DFT results

* half-Heusler TiNiGe in F-43m: DFT-PBEsol (remark: without LO-TO splitting) highest phonon wavenumber at q = 0 (without LO–TO splitting) 289 1/cm
* cubic MgHfPtPd in #216: PET-OMat-S (machine-learned potential) (remark: without LO-TO splitting) highest phonon wavenumber at q = 0 (without LO–TO splitting) 260 1/cm